Calculated properties

formula & space group & method & resistivity times mean free path along worst axis [×10⁻¹⁶ Ω m²] \\
\hline
Sr-Ag-In compound Sr₈AgIn₂ & C2/m & DFT (r2SCAN) & 114 \\